Computed values

Crystal & Theory & Remark & Result \\
\hline
monolayer WS2 on PtTe2 & r2SCAN+rVV10 with HSE06 band edges & this method failed a lab check: a barrier's change between two contacts, against spectra & Schottky barrier height for electrons 0.627 eV; Schottky barrier height for holes 1.44 eV \\
Pt(001)/Al$_2$O$_3$(01−12) (corundum type) & r2SCAN+rVV10 with HSE06 band edges & - & Schottky barrier height for electrons 4.65 eV \\
amorphous BYO3 on GaN & r2SCAN with hybrid band edges & a learned potential made the glass; this method failed a lab check: barrier for electrons & conduction band offset of BYO$_3$ with respect to GaN 2.70 eV \\
Pm-3m Ni3Si(111) on P-3m1 Ge2Sb2Te5(0001) & r2SCAN+rVV10 with HSE06 band edges & this method failed a lab check: a barrier's change between two metals on one substrate & Schottky barrier height for electrons -0.00266 eV; Schottky barrier height for holes 0.335 eV \\
CaMg$_2$Bi$_2$(0001) covered by hexagonal La(0001) & r2SCAN+rVV10 & this method failed a lab check: work of separation & work of separation (WoS) 1.51 J/m2 \\
PbTiO3/CaSnO3 on GdScO3(001) & a dielectric-dependent hybrid+SOC & - & valence band offset of PbTiO$_3$ with respect to CaSnO$_3$ 1.86 eV; calculated E$_g$(PbTiO$_3$) 2.43 eV; calculated E$_g$(CaSnO$_3$) 4.93 eV \\
YScO$_3$(100) covered by NaCl(110) & r2SCAN+rVV10 & - & work of separation (WoS) 0.924 J/m2; minimum interfacial distance 2.18 angstrom; dipole-induced potential shift at the interface -0.769 eV \\
C$_{49}$-TiSi$_2$–CdTe(001) interface & DFT-r2SCAN & - & interfacial energy 0.652 J/m2 \\